DFT results

| Crystal | Space group | Functional | Remark | Top optical phonon [cm⁻¹] |
|---|---|---|---|---|
| VSiO<sub>3</sub> | #15 | r²SCAN+U | without LO-TO splitting | 1054 |
| BaSb<sub>2</sub>S<sub>4</sub> | #14 | r²SCAN+rVV10 | without LO-TO splitting | 348 |
| B2 HfRu | #221 | r²SCAN | without LO-TO splitting | 169 |
| Gd<sub>2</sub>OS<sub>2</sub> | #14 | r²SCAN | without LO-TO splitting | 500 |
| Sn<sub>2</sub>IF<sub>3</sub> | #20 | r²SCAN | without LO-TO splitting | 389 |
| CaInAlF<sub>6</sub> | #149 | r²SCAN | without LO-TO splitting | 560 |
| Bi<sub>2</sub>SnF<sub>8</sub> | #12 | r²SCAN | has imaginary modes; without LO-TO splitting | 422 |
| BaMo<sub>2</sub>(P<sub>2</sub>O<sub>7</sub>)<sub>2</sub> | #15 | r²SCAN+U | without LO-TO splitting | 1235 |